First-principles data

| formula | space group | system | method | result |
|---|---|---|---|---|
| Lu2Ge2O7 | C2/m | O vacancy | the study of a defect (r2SCAN, against HSE06's band edges) | E$_f$(defect) at E$_F$ = (E$_V$ + E$_C$)/2 for the most favorable chemical potentials 0.37 eV |
| naldrettite (Pd$_2$Sb) | - | (010) surface | RPA, on RPBE's structures | CO adsorption energy E$_{ads}$ calculated within the random-phase approximation (RPA) -0.72 eV |